Simulation summary

Ga3AlAs2PSb in Pm / PBE+D3 / ΔH_mix relative to Ga3AlAs3Sb (Pmm2) and Ga3AlP3Sb (Pmm2): 6.032 meV per atom
TaZrB4 in P6/mmm, neutral missing Ta atom, vs. pure elements, 24 atoms/cell / DFT-LDA (remark: doubtful: it includes the strain energy of another functional's geometry) / energy of formation: 3.0 eV
L12 PdFe3 in Pm-3m, (111) slab, thickness t = 8.5 Å / vdW-DF / workfunction: 4.6 eV
InSbTe3 in R3m, isolated sheet, 3L / DFT-LDA / cleavage energy: 0.3 J/m2